1. CdGa2O4 spinel, neutral point defect V_Cd, 28-atom supercell, referenced to the pure elements: DFT (LDA) (remark: doubtful: it includes the strain energy of another functional's geometry) defect formation energy 5.82 eV
2. Hg6S3Se2Te (P3m1, trigonal), neutral point defect V_S (site 3 of 3), 36-atom supercell, referenced to the pure elements: DFT-PBE defect formation energy 1.09 eV
3. Bi2Sb4Te9, neutral point defect V_Sb (site 1 of 4) in a sheet, 30-atom supercell, referenced to the pure elements: PBE+D3(BJ) (remark: doubtful: it includes the strain energy of another functional's geometry) defect formation energy 2.46 eV
4. NaSb (P2_1/c, monoclinic), neutral point defect O_i, Sb-rich environment, 32 atoms per supercell: r2SCAN+D4 (remark: doubtful: it includes the strain energy of another functional's geometry) defect formation energy -2.26 eV
5. Bi5SbSeTe5 (P3m1), neutral Te vacancy (site 1 of 5), 36-atom cell, from the pure elements: MACE-MPA-0+D3(BJ) (machine-learned potential) defect formation energy 1.58 eV
6. TiWAl6 (C2/m), neutral Ti-on-Al antisite (next to 8 Al, 1 Ti and 3 W), 24-atom cell, from the pure elements: DFT-PBE defect formation energy 0.78 eV
7. MnFePd6 (Fm-3m, cubic), neutral point defect V_Pd, 32-atom supercell, referenced to the pure elements: DFT-r2SCAN (remark: doubtful: it includes the strain energy of another functional's geometry) defect formation energy 1.67 eV
8. GeSiO4 (Cmmm, orthorhombic), neutral point defect V_Si, 24-atom supercell, referenced to the pure elements: vdW-DF-cx (remark: doubtful: it includes the strain energy of another functional's geometry) defect formation energy 14.01 eV
9. ScGaAl2O6 (R3, rhombohedral), neutral point defect Al_Ga, 40-atom supercell, referenced to the pure elements: PET-OMat-S (machine-learned potential) defect formation energy -2.98 eV
10. In2GaAlO6 (P-6m2, hexagonal), neutral point defect O_i, 30-atom supercell, referenced to the pure elements: MACE-MPA-0 (machine-learned potential) defect formation energy 1.57 eV
11. SnPb2SiGe4 (Amm2, orthorhombic), neutral point defect V_Si, 32-atom supercell, referenced to the pure elements: DFT-PBE defect formation energy 1.25 eV
12. Sc2In2AlN5 (R3m, rhombohedral), neutral point defect V_In (site 2 of 2), 40-atom supercell, referenced to the pure elements: PET-OMat-S+D3(BJ) (machine-learned potential) defect formation energy 4.34 eV
13. δ-TiH2 (Fm-3m), neutral N interstitial, 48-atom cell, H-rich: DFT (LDA) (remark: doubtful: it includes the strain energy of another functional's geometry) defect formation energy -1.10 eV
14. Mg4CdSe5 (Cm, monoclinic), neutral point defect Cd_Mg (site 3 of 4), 30-atom supercell, referenced to the pure elements: PBE+D3(BJ) (remark: doubtful: it includes the strain energy of another functional's geometry) defect formation energy 1.41 eV
15. Cd2SSe (P3m1), neutral S-on-Se antisite (site 2 of 2), 32-atom cell, from the pure elements: SevenNet-l3i5 (machine-learned potential) defect formation energy -0.05 eV
16. FePI (Pmn2_1, orthorhombic), neutral point defect V_P, 24-atom supercell, referenced to the pure elements: DFT-PBEsol defect formation energy 2.87 eV